Calculated properties

crystal  space group  method  result
ScNi2PbO6  R3  HSE06  sizes of the largest moments within atomic spheres (Ni) 1.47 μB
CoCdBi2O6  P1  HSE06  sizes of the largest moments within atomic spheres (Co) 2.63 μB
Ni6Mg2C  P4/mmm  HSE06  sizes of the largest moments within atomic spheres (Ni) 0.68 μB
MnHgBr3  C2/m  HSE06  sizes of the largest moments within atomic spheres (Mn) 4.52 μB